Calculated properties

[sX-LDA] Mo3S3SeTe2 (Cm, no. 8): calculated smallest direct gap = 1.057 eV
[r²SCAN50] ordered Hg0.25Cd0.25Zn0.5Te0.25Se0.75 (Pm, no. 6): calculated smallest direct gap = 3.087 eV